intermetallic NiRu$_{3}$Co$_{4}$ (space group C222, #21) by PET-OMat-S (machine-learned potential) (remark: without LO-TO splitting) → highest zone-center phonon frequency 245 cm-1
intermetallic ScHf$_{3}$Zr$_{2}$ (space group P$\bar{6}$2m, #189) by MS-B86bl → calculated band gap 0.00 eV
In3PAs2 (space group I-4m2) by r²SCAN → mean electron effective mass 0.03 m_e
HfAs$_{2}$O$_{6}$F$_{2}$ (space group P$\bar{3}$m1, #164) by GGA-PBEsol (remark: doubtful) → hole mass (harmonic mean over directions) 2.252 m_e
cobalt gallium germanide (Co$_{4}$Ga$_{3}$Ge) (space group P4/mmm, #123), uniaxial strain ∥ [110]: -0.5% by PBEsol+DMFT → largest lasting moment of a d shell in the paramagnet 0.312 μB, largest instantaneous moment of a d shell 1.379 μB, mass enhancement of the quasiparticles 1.581
Hg$_{3}$Mg$_{2}$Se$_{3}$Te$_{2}$ (space group R3m, #160), (0001) biaxial strain, ε = +1.5% by HSE → volume 31.2 Å³/atom
Ge$_{2}$SnS$_{2}$Se (space group P3m1, #156) by HSEsol → volume 22.2 Å³/atom
intermetallic Ti$_{2}$Bi (space group I4/mmm, #139), (100) biaxial strain, ε = +2% by r²SCAN → density of states within about 0.2 eV of the Fermi level 1.079 states/eV per atom, energy relative to the unstrained cell 6.087 meV/atom, mean in-plane stress, positive in tension 2.447 GPa
V$_{2}$CSb (space group P6$_{3}$/mmc, #194) by GGA-PBEsol → elastic constant C33 256.0 GPa, elastic constant C44 51.53 GPa, Poisson's ratio (Hill average) 0.341, longitudinal speed of sound in a polycrystal 5.714 km/s, transverse speed of sound in a polycrystal 2.804 km/s, elastic Debye temperature 396.6 K
Pb4SSe2Te (space group R3m) by r²SCAN (remark: without LO-TO splitting) → highest zone-center phonon frequency 198 cm-1
lanthanum nickel arsenide (LaNiAs) (space group P6$_{3}$/mmc, #194) by vdW-DF-cx (remark: without LO-TO splitting) → highest zone-center phonon frequency 240 cm-1
ZrIn2Al (space group I4/mmm) by r²SCAN → volume 20.6 Å³/atom
Mo$_{2}$ZrSiC$_{4}$ (space group P3m1, #156), (10$\bar{1}$0) biaxial strain, ε = +0.5% by r²SCAN → density of states within about 0.2 eV of the Fermi level 0.321 states/eV per atom, energy relative to the unstrained cell 0.551 meV/atom, mean in-plane stress, positive in tension 1.425 GPa
gold phosphide (AuP$_{2}$) (space group P2$_{1}$/c, #14) by r²SCAN → volume 19.2 Å³/atom
magnesium indium telluride (MgIn$_{2}$Te$_{4}$) (space group I$\bar{4}$2m, #121) by GGA-PBEsol → volume 34.3 Å³/atom
wurtzite BP (space group P63mc) by HSE → calculated band gap 1.72 eV; vs experiment: BP (adamantine, F-43m): band gap = 2.0 eV (300 K)
intermetallic LaHg$_{3}$Al (space group I4mm, #107), (001) biaxial strain, ε = +1% by HSE → calculated band gap 0.00 eV
Al3 Ga1 In1 P5 (space group R3m) by PET-MAD-S 1.6 (machine-learned potential) → shear modulus (Hill average) 43.46 GPa, Young's modulus (Hill average) 109.5 GPa, elastic constant C11 141.1 GPa, elastic constant C12 47.22 GPa, elastic constant C13 37.71 GPa, elastic constant C33 158.3 GPa
chalcostibite CuSbS$_{2}$ by r²SCAN → longest distance from S to its first shell of neighbours 2.439 Å
intermetallic SrAu$_{2}$ZnSn (space group I$\bar{4}$m2, #119) by r²SCAN → resistivity times mean free path, ρλ (along c) 20.73 10⁻¹⁶ Ω m²
intermetallic TaNbRh$_{4}$Al$_{6}$ (space group I4/mmm, #139) by PBEsol+SOC → density of states within about 0.4 eV of the Fermi level 0.375 states/eV per atom
intermetallic WRuAg$_{2}$ (space group Cmcm, #63), constrained to the WRuIr$_{2}$ lattice by BLYP → density of states within about 0.2 eV of the Fermi level 0.744 states/eV per atom
MgSn$_{3}$SSe$_{3}$ (space group R3m, #160) by GGA-PBEsol → density of states within about 0.2 eV of the Fermi level 0.043 states/eV per atom
intermetallic AgIn$_{2}$ (space group P4/nmm, #129) by r²SCAN → calculated band gap 0.00 eV; vs experiment: AgIn2 (C16, I4/mcm): band gap = 0 eV (a metal, no gap)